Computed values

ωB97M-V//ωB97X-D3(BJ) gives gaseous Rh(PF3)⁺ (triplet, cation of: (trifluorophosphine)rhodium) (remark: the singlet is spin-contaminated, so the true gap is probably about twice this) an electronic energy of the singlet relative to the triplet of 0.22 eV.

B2GP-PLYP-D3(BJ)//ωB97X-D3(BJ) gives gaseous Co(SiH3)(CO)2 (name: dicarbonyl(silyl)cobalt) (remark: a ground state's spin is unsure) an electronic energy of the singlet relative to the triplet of -0.77 eV.

ωB97M-V//ωB97X-D3(BJ) predicts that gaseous TiCpBr2⁻ (triplet, anion of: dibromo(cyclopentadienyl)titanium) (remark: the singlet is spin-contaminated, so the true gap is probably about twice this) has an electronic energy of the singlet relative to the triplet of 0.32 eV.

PBE0-D3(BJ)//ωB97X-D3(BJ) gives gaseous MoO(OH)⁺ (triplet, cation of: hydroxooxomolybdenum) (remark: the singlet is spin-contaminated, so the true gap is probably about twice this) an electronic energy of the singlet relative to the triplet of 0.30 eV.